Calculated properties

r2SCAN+rVV10//rev-vdW-DF2 run on reaction Ru(EtCp)2* → Ru(cyclo[C(CHCH3)CHCHCHCH])(EtCp)* + H* on Ru(0001) precovered with 7.5 NH per nm², 1.59 nm² cell (remark: the same calculation in rev-vdW-DF2 missed its lab check on clean surfaces' barriers; any barrier to entering the layer is left out) finished: TS energy vs. gas-phase reactant = -0.35 eV
RPBE//rev-vdW-DF2 run on *BH₃ → *BH₂ + *H on Mo(110) predosed with chlorine to 5.3 atoms nm⁻², 1.12 nm² cell (remark: any barrier to entering the layer is left out) finished: TS energy vs. gas-phase reactant = -1.54 eV
rev-vdW-DF2 run on the reaction Si2H6* → SiH3SiH2* + H* on Rh(111) precovered with 6.0 Cl per nm², 1.01 nm² cell (remark: this method missed its lab check on clean surfaces' barriers; the saddle has no imaginary mode on a rigid slab; the saddle is mainly another motion than the bond's breaking) finished: TS energy vs. gas-phase reactant = -0.30 eV